[r2SCAN] orthorhombic MgNb2O4 in No. 57, (010) facet, a half-occupied layer of Mg termination above 2 O, 2 Nb, 2 O, Mg and 2 O: surface energy = 1.46 J/m²
[r2SCAN] monoclinic YbTaO4 in No. 13, (010) facet, 2 O termination above Yb: surface energy = 0.82 J/m²
[r2SCAN] monoclinic LaPt2Ge2 in No. 14, (001) facet, Ge termination above LaPtGe: surface energy = 1.15 J/m²
[r2SCAN] rhombohedral Ni3Pd2 in No. 166, (10-11) facet, Ni termination above Pd, Ni and Pd: surface energy = 1.83 J/m²
[r2SCAN] MgZr6N in P-1, (12-1) surface, ending in Zr over MgZr4N: surface energy = 1.54 J/m²
[r2SCAN] BaVO3Cl in Pnma, (101) surface, ending in Cl over Ba: surface energy = 0.47 J/m²
[r2SCAN] rhombohedral NaCu4Sb2 in No. 166, (10-11) facet, Cu termination above Sb: surface energy = 0.66 J/m²
[r2SCAN+rVV10] monoclinic CH3CoNa3O7P2 in No. 11, (100) facet, O (out of PO) termination above 2 H, C, P (out of PO) and Na: surface energy = 0.81 J/m²
[r2SCAN] monoclinic CsDyMo2O8 in No. 13, (101) facet, O termination above O and 2 O: surface energy = 0.41 J/m²
[r2SCAN] monoclinic La4Cu3MoO12 in No. 11, (001) facet, O termination above La2MoO5: surface energy = 0.74 J/m²
[r2SCAN] orthorhombic Tm3Ir in No. 62, (010) facet, Tm termination above TmIr: surface energy = 1.11 J/m²
[r2SCAN] hexagonal LaPd2Ga3 in No. 191, (0001) facet, a half-occupied layer of Ga termination above LaPd2: surface energy = 1.48 J/m²
[r2SCAN] TiSi2O6 in C2/c, (110) surface, ending in O over TiO: surface energy = 0.76 J/m²
[r2SCAN+U] monoclinic Bi2CoMnO6 in No. 15, (111) facet, O (out of Bi2O2) termination above Bi2O (out of Bi2O2) and O: surface energy = 0.81 J/m²
[r2SCAN] Sr2Rh4PtB4 in Fmmm, (001) surface, ending in half a plane of Rh over Sr: surface energy = 2.08 J/m²
[r2SCAN] orthorhombic MgZn2O3 in No. 44, (010) facet, ZnO termination above MgO: surface energy = 1.17 J/m²